Calculated properties

As measured, Al4SiO8 (mullite, Pbam) has a band gap of 7.7 eV (single crystal, electron energy loss). r2SCAN meta-GGA gives Al4SiO8 [C2/m] a theoretical band gap Eg of 5.53 eV.
HSE06 hybrid DFT gives CeBiHf6Si8O32 [I-4] a theoretical band gap Eg of 1.01 eV.